Calculations on a Si atom (in C2H8NSi; bonded to 2 H and N, and to O of the surface) of the adsorbed product of the step O-SiH2(NEt2)* → O-SiH2(NHEt)* + CH2=CH2 (earlier: SiH2(NEt2)2 binds at O-H and loses NEt2 as HNEt2) on hydroxylated α-cristobalite SiO<sub>2</sub>(101) (single silanols, 4.9 OH/nm²) (areal coverage of 0.61 per square nanometer) with PBEsol ΔSCF on r2SCAN+rVV10 geometries (remark: not checked against measurements; the product may have lower forms) yield a core-level Si 2p3/2 binding-energy shift (relative to Si bonded to 2 H and 2 N in gaseous SiH2(NEt2)2) of 1.32 eV.
With PBEsol ΔSCF on r2SCAN+rVV10 geometries, we obtain for a Si atom (in C4H12NSi; bonded to 2 H and N, and to O of the surface) of reacted SiH3(NEt2) (split into C4H12NSi (on Al and O) and H (on Al)) on bare α-Al<sub>2</sub>O<sub>3</sub> (0001) substrate (areal coverage of 0.73 per square nanometer) (remark: not checked against measurements; other products may be lower) a core-level Si 2p3/2 binding-energy shift (relative to Si bonded to 3 H and N in gaseous SiH3(NEt2)) of 0.34 eV.